First-principles data

PBEsol on rescaled r2SCAN geometries run on SiC [F-43m], cleavage on the (111) plane, cut between atomic planes 1.89 Å apart, with Si outermost on one side and C on the other (remark: not checked against measurements) finished: rigid-block cohesive strength estimated at the separation of maximum traction in r2SCAN = 56.0 GPa
r2SCAN+rVV10 on r2SCAN geometries run on cubic MgAl₂O₄ [Fd3̄m], cleavage along the (311) plane, spinel structure, a cut that shares one atomic plane's atoms between the two sides, with O outermost on both sides (remark: not checked against measurements; this cut was chosen for its relaxed work, and a flat one may break fewer bonds) finished: rigid-block cohesive strength estimated at the separation of maximum traction in r2SCAN = 40.0 GPa